Simulation summary

The F-W pair (F_O–W_Hf) in ordered Hf₀.₅Zr₀.₅O₂ (Pc, monoclinic) (polar orthorhombic, layer-by-layer Hf/Zr ordering on (001), defect charge 0, total spin 3/2, O site (nearest neighbors: 2 Hf + 1 Zr, avg. 2.11 Å), defect point group ≈ C1) was studied in DD-PBE0 on HSE06 geometries, where its total spin population on the F atoms equals 0.07 electrons, its total spin population on the Hf atoms equals 0.03 electrons, its total spin population on the O atoms equals 0.58 electrons, its total spin population on the W atoms equals 2.18 electrons and its total spin population on the Zr atoms equals 0.14 electrons.
Within DD-PBE0 on HSE06 geometries, the F-vacancy pair (F_O–V_Mg) in rock-salt magnesia (charge state +1, S = 1, approximately Cs symmetry) (remark: HSE06, which gave the structure, may spread the hole too far) is found to have a total spin population on the F atoms of 0.00 electrons, a total spin population on the Mg atoms of -0.03 electrons and a total spin population on the O atoms of 2.03 electrons.
Within DD-PBE0 on HSE06 geometries, the F-Ga pair (F_O–Ga_Zr) in monoclinic zirconium oxide (net charge -1, electron spin 1/2, host O site with 3 bonds to Zr averaging 2.09 Å, symmetry close to C1) (remark: this charge is never the stable one) is found to have a total spin population on the F atoms of 0.05 electrons, a total spin population on the Ga atoms of 0.48 electrons, a total spin population on the O atoms of 0.34 electrons and a total spin population on the Zr atoms of 0.13 electrons.